Computed values

DFT (r2SCAN) predicts that C40 TaGe₂ has a N(EF) of 0.39 per eV per atom. DFT (r2SCAN) gives tetragonal Sc₅Ni₄Pd (P4/mmm) a N(EF) of 0.64 per eV per atom.